When HfPbGe2O8 (space group P2/m, no. 10) is calculated with r2SCAN, the theoretical direct band gap is 1.095 eV.